formula, symmetry, case, theory, remark, result
Hf3Zr2Co2 intermetallic, C2/m, -, r²SCAN, -, DOS near EF (about ±0.2 eV) 1.038 states/eV per atom
In2AlBN4, Pm, -, MS2, -, computed minimum direct band gap 1.060 eV
Ba2Pt3CuSn4 intermetallic, P-4m2, at p = 1.5 GPa, PBEsol, -, computed bandgap energy 0.00 eV
layered perovskite Sr2MoO4, -, +2% [001] uniaxial strain, PBEsol, -, volume 14.0 Å^3/atom
niobium tin gold carbide (Nb8Sn3AuC4), Imm2, at p = 1.5 GPa, PBEsol, -, computed bandgap energy 0.00 eV
HfNbCPb, P-3m1, -, PET-OMAD-S (machine-learned potential), without LO-TO splitting, highest-frequency Γ mode without LO–TO splitting 614 cm-1
magnesium mercury sulfide (MgHg3S4), P-43m, -, PBEsol, without LO-TO splitting, highest-frequency Γ mode without LO–TO splitting 327 cm-1
Sb8Se5STe6, Cm, -, r²SCAN+D3(BJ), -, computed minimum direct band gap 0.477 eV
Zn2GeVP4, I-4, same cell size and shape as Zn2GeSiP4, r²SCAN, -, magnetic moment per atom 0.12 μB per atom
CuIn5 intermetallic, P4/mmm, -, AM05, doubtful, DOS near EF (about ±0.2 eV) 0.442 states/eV per atom
SbSe2, P63/mmc, -, TASK, -, DOS near EF (about ±0.2 eV) 0.465 states/eV per atom
Hg3Zn2STe4, R3m, -, HSE06, -, ΔHf -0.38 eV/atom